compound	case	method	remark	static permittivity perpendicular to c (at fixed strain)	static permittivity along c (at fixed strain)
boron-doped wurtzite GaN (4.17% of cation sites)	film orientation (0001), -2% biaxial strain, Ga₄₆B₂N₄₈ simulation cell, one quasi-random structure	LDA	not checked against measurements	9.28	10.54
magnesium-doped wurtzite ZnO (16.7% of cation sites)	film orientation (0001), 0% biaxial strain, Zn₄₀Mg₈O₄₈ simulation cell, one quasi-random structure	r²SCAN	not checked against measurements	8.00	8.92
indium-doped wurtzite GaN (41.7% of cation sites)	fully relaxed, single Ga₂₈In₂₀N₄₈ SQS	r²SCAN	not checked against measurements	11.11	12.29
(Li, Si)-codoped w-GaN with Li on 4.17% and Si on 8.33% of cation sites	fully relaxed, single Ga₄₂Si₄Li₂N₄₈ SQS	HSE06	not checked against measurements	9.34	10.32